Computed values

TiN(111) surface with every next-layer N site occupied by NH, reaction N-H* + ZnEt2 → N-ZnEt* + C2H6 (first ligand exchange), periodic surface cell, 0.93 nm² / r2SCAN+rVV10 / length of the newly formed Zn-N bond in the product: 1.93 Å